Within a collision-limit estimate on r²SCAN-D4//PBE0-D3(BJ), the gas-phase reaction GaMe2(StBu) → GaMe2 + StBu (remark: not checked against measurements) is found to have a common logarithm of an upper bound on the high-pressure-limit rate constant in s⁻¹ at 200 °C of -18.4, a common logarithm of an upper bound on the high-pressure-limit rate constant in s⁻¹ at 300 °C of -11.8 and a common logarithm of an upper bound on the high-pressure-limit rate constant in s⁻¹ at 400 °C of -7.2. A Pt atom (bonded to 8 C) of gaseous trimethyl(methylcyclopentadienyl)platinum (Pt(MeCp)Me3) (isolated-molecule calculation) was studied in r²SCAN+rVV10, where its shortest Pt-C bond distance equals 2.06 Å and its maximum Pt–C bond length equals 2.35 Å. an adlayer of tmm on Ru/Si-terminated CsCl-type RuSi(110) (0.97 nm² cell, tmm: trimethylenemethane) was studied in rev-vdW-DF2, where its Φ(θ = 4.1 nm⁻²) equals 4.34 eV, its mean Bader charge per adsorbate at 4.1 per nm² equals -0.80 e, its Φ(θ = 5.1 nm⁻²) equals 4.42 eV and its mean Bader charge per adsorbate at 5.1 per nm² equals -0.93 e. Within r²SCAN+rVV10, a 3-atom Ir cluster on Si(100)-(2×1), with one F on each dimer atom (lowest form found, including any reaction with the surface) (remark: may include a change of the surface itself; an atom lies within the surface; it reacts with the surface, and a lower structure may well be missing) is found to have a closest Ir···Ir contact within the cluster of 2.90 Å, a minimum distance to surface Si atoms of 2.25 Å, a sum of the Bader charges of the cluster atoms of -5.11 e, a net Hirshfeld spin moment of the cluster of 0.0 μ_B and a cluster–substrate binding energy excluding the relaxation of the detached cluster (positive = bound) of 17.35 eV. Within PBE0-D3(BJ)//ωB97X-D3(BJ), the gas-phase electron-impact dissociative ionization BH(NH2) + e⁻ → NH2⁺ + BH + 2e⁻ (remark: not checked against measurements) is found to have an Eth (thermochemical, 0 K) of 16.43 eV. Within B3LYP-D4/C-PCM, the first transition state in the aqueous cleavage of the Ge-O bond of Ge(OH)2F-OSiH3 (a cluster model of SiGe's oxide) by HF with H3O⁺ (3 further explicit waters, etchant at 1 mol/L, its parts already together, associative path; at this point: Ge-F forms and H transfer) is found to have an internuclear distance of the scissile Ge–O bond to the leaving group of 1.747 Å, an abs(ν_imag) of 133 cm-1, a length of the forming Ge–F bond of 2.439 Å and an angle of the bond being formed to the leaving-group bond of 81 degrees. Within ωB97M-V without VV10//ωB97X-D3(BJ), gaseous SbO2Br (name: bromodioxoantimony) is found to have a dipole moment of 2.13 D. Within RPBE, a 3-atom Rh cluster on Pt(111) (unreacted with the surface) (remark: the same calculation in r2SCAN+rVV10 missed its lab check; the heaped form may be barely stable, or a saddle; its magnetic state differs between methods) is found to have an energy of the heaped or upright form less the flat-lying form of 1.59 eV. Within r²SCAN+rVV10, MoO2Cl2 adsorbed on a full inhibitor layer of (dimethylamino)trimethylsilane (bound by SiMe3(NMe2) + H* → SiC3H9* + C2H7N; 2.0 per nm²), less one molecule per cell, on OH- and NH-terminated β-Si3N4(0001) (6.0 OH/nm², 6.0 NH/nm²) (lateral cell area: 1.50 nm²) (remark: the slab has a lower form) is found to have a shortest adsorbate–surface O–H distance (O of the adsorbate, H of the surface) of 1.80 Å, a shortest adsorbate–surface Mo–O distance (Mo of the adsorbate, O of the surface) of 2.18 Å, a z(Mo, precursor) − z(top heavy atom, undisturbed layer) of -0.3 Å and an adsorbate net charge from Bader analysis of -0.10 e. The F_O defect in monoclinic hafnium dioxide (+1 charge state, on the oxygen site with 3 hafnium neighbors between 2.04 and 2.14 Å) was studied in r²SCAN (remark: such values missed their lab check, which had only other elements; the frozen core may make Hf's shifts 10 to 20% too large), where its hafnium 4f initial-state core-level shift (CLS) in binding energy with respect to the pristine crystal, for the one atom with the lower value among 2 inequivalent types 2.2 Å from the center of the defect equals 0.42 eV, its Hf 4f BE shift vs. defect-free bulk in the initial-state approximation (single atom 2.2 Å from the defect centre, higher-valued of 2 environments at this distance) equals 0.52 eV, its initial-state Hf 4f core-level binding energy shift relative to the pristine crystal for an atom 2.3 Å from the defect center equals 0.43 eV and its initial-state Hf 4f core-level binding energy shift relative to the pristine crystal for an atom 3.6 Å from the defect center equals 0.20 eV. Within harmonic transition-state theory on rev-vdW-DF2, the reaction Ru(acac)* → Ru(CH3C(O)CC(CH3)O)* + H* on Al-terminated RuAl(100) (acac: acetylacetonate) (remark: this method missed its lab check on barriers; the barrier may be too low, as DFT didn't follow the whole path) is found to have a log10 of the forward rate constant in s⁻¹ at 200 °C of 1.0, a log10 of the forward rate constant in s⁻¹ at 300 °C of 3.2, a log10 of the forward rate constant in s⁻¹ at 400 °C of 4.6 and a lg(k_rev/s⁻¹) at 300 °C, site-normalised, unit coverages of 8.0. Within r²SCAN-D4//ωB97X-D3(BJ), the gas-phase dissociative ionization e⁻ + InCl2(NMe3) → InCl2 + NMe3⁺ + 2 e⁻ (remark: not checked against measurements) is found to have an Eth (thermochemical, 0 K) of 8.61 eV.